Computed values

With HSE06, we obtain for the sodium–scandium complex ($\mathrm{Na_{Sr}}$–$\mathrm{Sc_{Ti}}$) in tetragonal SrTiO$_3$ (charge -1, spin 1/2, about C1 symmetry) (remark: this charge is never the stable one; some of the distortion may be the host's own) a net spin on all the Na atoms of 0.00 electrons, a net spin on all the O atoms of 1.08 electrons, a net spin on all the Sc atoms of 0.00 electrons, a net spin on all the Sr atoms of -0.01 electrons and a net spin on all the Ti atoms of -0.07 electrons.
With DD-PBE0 on HSE06 geometries, we obtain for the sodium–sulfur complex ($\mathrm{Na_{Zn}}$–$\mathrm{S_{O}}$) in wurtzite ZnO [P6$_3$mc, No. 186] (charge 0, spin 1/2, about C3v symmetry) (remark: this charge is never the stable one) a net spin on all the Na atoms of 0.03 electrons, a net spin on all the O atoms of 0.30 electrons, a net spin on all the S atoms of 0.64 electrons and a net spin on all the Zn atoms of 0.04 electrons.